Calculated properties

DFT-HSE06 gives cubic Sr₂Si in #225 a theoretical bandgap of 0.78 eV.

r2SCAN+rVV10 predicts that ZrHf₂Se₄Te₂ in #156 has a density of states within about 0.2 eV of the Fermi energy of 0.177 states/eV per atom.

PET-OMAD-S (machine-learned potential) gives VNb₃C₃Si in #156 a G_VRH of 126.3 GPa, a modulus of elasticity (Hill average) of 319.5 GPa, an elastic constant C11 of 363.4 GPa, an elastic constant C12 of 136.0 GPa, an elastic constant C13 of 175.8 GPa and an elastic constant C33 of 341.5 GPa.

DFT (LDA) gives FeMnSr₂O₆ in #123 a density of states within about 0.2 eV of the Fermi energy of 0.363 states/eV per atom, a degree of spin polarisation around EF of 36.02 % and a largest local magnetic moment (spin contribution) of 2.656 Bohr magnetons.

PET-OMat-S (machine-learned potential) gives ordered Ge₀.₂Si₀.₈C in #119 an elastic constant C44 of 217.5 GPa.

MACE-MPA-0 (machine-learned potential) predicts that ordered ZnS₀.₅Se₀.₅ in #156 (-0.5% uniaxial strain parallel to [0001]) has an E(ε) − E(0) of 0.188 meV atom⁻¹ and a uniaxial normal stress (compression negative) of -0.533 GPa.

DFT-PBE gives half-Heusler BiCoZr a theoretical direct band gap of 1.699 eV.

PET-OMAD-S (machine-learned potential) gives TiSnN₂ in #166 (remark: without LO-TO splitting) a highest phonon wavenumber at q = 0 (without LO–TO splitting) of 504 cm^-1.

GFN1-xTB (tight binding) gives ordered AlP₀.₅As₀.₅ in #156 (at the lattice parameters of Ga₂PAs) a compression modulus of 46 GPa.

PBE+D3(BJ) predicts that CdPbTe₂ in #160 has a volume per atom of 37.1 Å³ per atom.

MACE-MPA-0 (machine-learned potential) predicts that Ga₂AgLi in #10 has a volume per atom of 16.5 Å³ per atom.

SevenNet-0 (machine-learned potential) gives ordered Sn₀.₂Si₀.₈ in #160 (biaxially strained by -1.2% in the (0001) plane) an E(ε) − E(0) of 2.605 meV atom⁻¹ and an average in-plane normal stress (+ tensile, − compressive) of -1.541 GPa.

DFT-PBE predicts that MoGe in P213 (+1% biaxial strain in the (001) plane) has a density of states within about 0.2 eV of the Fermi energy of 0.770 states/eV per atom, an E(ε) − E(0) of 3.646 meV atom⁻¹ and an average in-plane normal stress (+ tensile, − compressive) of 3.686 GPa.

DFT-PBEsol predicts that Ni₂FeMn in #47 (biaxially strained by -0.75% in the (010) plane) has a maximum first-shell Fe–neighbour separation r_max of 2.480 Å and an ε⊥ (normal to the (010) plane) of 0.736 %.

DFT-r2SCAN gives Al₅GaN₃P₃ in #156 (remark: without LO-TO splitting) a highest phonon wavenumber at q = 0 (without LO–TO splitting) of 769 cm^-1.

vdW-DF-cx predicts that Hf₄N₃ in #139 has a density of states within about 0.2 eV of the Fermi energy of 0.443 states/eV per atom.

PET-MAD-S 1.6 (machine-learned potential) gives NbTiGe₂Si₂ in #22 (-2% uniaxial strain parallel to [010]) an E(ε) − E(0) of 4.354 meV atom⁻¹ and a uniaxial normal stress (compression negative) of -4.772 GPa.

HSE06@PBE gives NbTaO₅ in #31 (biaxially strained by +1.5% in the (001) plane) a theoretical bandgap of 4.04 eV.

DFT-PBEsol predicts that TaWN2 in Amm2 has a volume per atom of 10.4 Å³ per atom.

PET-MAD-S 1.6 (machine-learned potential) predicts that ordered Zr₀.₂₅Ti₀.₇₅Si in #9 has a formation enthalpy of -0.82 eV atom⁻¹.

DFT (LDA) gives ZrO2 in P42/nmc (at 3 GPa) a wavenumber of the lowest-lying optical phonon at the Brillouin zone centre (negative if imaginary) of 148.3 cm^-1, an average ε∞ of 5.614, a static refractive index n(0) averaged over directions of 2.369 and an optical birefringence (extraordinary minus ordinary) of -0.097. As measured, ZrO2 (phase not stated) at ambient pressure has a size of the birefringence of 0.07. As measured, ZrO2 (tetragonal, P42/nmc) has a refractive index of 2.05 (film, visible region, approximate). As measured, ZrO2 (tetragonal, P42/nmc) at ambient pressure has an electronic permittivity of 4.9 (average over directions).

DFT-PBE predicts that Ga₄FeCa in #51 has a magnetic moment per atom of 0.12 μB/atom.

PET-MAD-S 1.6 (machine-learned potential) predicts that PbZnPSb in #25 has a formation enthalpy of -0.01 eV atom⁻¹.

DFT-PBE predicts that CuNiCo₂ in #187 has a formation enthalpy of 0.07 eV atom⁻¹.